First-principles data

We ran r2SCAN with HSE06 band edges on S_O in K3Ge(OH)S3·H2O (space group P-1) (Wyckoff site 2i, x = 0.4, y = 0.0, z = 0.29) (remark: further charges may be stable) and found that its transition level above valence band (+1/0) is 0.86 eV and its transition level below conduction band (+1/0) is 3.42 eV.

When Br_Se in Cu2AgPSe4 (space group I-42m) is calculated with DD-RSH-CAM (remark: further charges may be stable), the transition level above valence band (0/-1) is 0.77 eV and the transition level below conduction band (0/-1) is 0.79 eV.

When the (Be_Al + Be_Al) complex in wurtzite aluminum nitride (space group P6_3mc) is calculated with HSE06 (remark: the host may rearrange around Be_Al–Be_Al(+1)), the transition level above valence band (+1/-1) is 0.89 eV and the transition level below conduction band (+1/-1) is 4.71 eV.

We ran HSE06 on O vacancy in PtOF2 (space group Pca21) (remark: further charges may be stable) and found that its transition level above valence band (0/-1) is 1.32 eV and its transition level below conduction band (0/-1) is 1.10 eV.

We ran DD-RSH-CAM on F vacancy in BaTaF7 (space group Pa-3) (site 24d at 0.1 0.13 0.77) and found that its transition level above valence band (+1/0) is 8.90 eV, its transition level below conduction band (+1/0) is 2.81 eV, its transition level above valence band (0/-1) is 11.40 eV and its transition level below conduction band (0/-1) is 0.31 eV.

We ran HSE06 on Cd_i in ordered Mg0.5Cd0.5Te (space group Cm) (remark: further charges may be stable) and found that its transition level above valence band (+2/+1) is 1.70 eV, its transition level below conduction band (+2/+1) is 0.69 eV, its transition level above valence band (+1/0) is 1.87 eV and its transition level below conduction band (+1/0) is 0.52 eV.

We ran HSE06 on Si_Al in indium aluminum oxide InAlO3 (space group P6_3/mmc) and found that its transition level above valence band (+1/0) is 4.01 eV and its transition level below conduction band (+1/0) is 0.04 eV.

When the (Nb_Hf + N_i) complex in monoclinic hafnium oxide is calculated with PBE0 (remark: Nb_Hf–N_i(-3) can rearrange into a lower defect; Nb_Hf–N_i can rearrange into a lower defect), the transition level above valence band (-3/-4) is 5.49 eV.